First-principles data

[DD-PBE0 on HSE06 geometries] monoclinic HfO2 in No. 14, W replacing Hf paired with Mg replacing Hf (WHf–MgHf), charge +1, spin 1/2, about C1 symmetry, nucleus: Hf with 7 O at 2.04 to 2.24 Å, 2.24 Å from the atom with the most spin (remark: this charge is never the stable one; the isotropic part lacks core polarization): A_iso(¹⁷⁷Hf) = -14.3 MHz, dipolar ¹⁷⁷Hf hyperfine coupling constant T (A∥ = a_iso + 2T) = -0.65 MHz